{"compound": "monoclinic strontium pyrotantalate (Sr2Ta2O7)", "space_group": "No. 12", "method": "HSE06", "lattice constant a [Å]": 6.791, "lattice constant b [Å]": 10.35, "lattice constant c [Å]": 5.702, "density [g/cm³]": 5.497, "mean distance to the nearest neighbour [Å]": 1.967, "β of the conventional cell [°]": 101.8}
{"compound": "rhombohedral vanadium(IV) telluride (VTe2)", "space_group": "No. 160", "method": "r2SCAN+D3(BJ)", "net moment [μB/atom]": 0.34}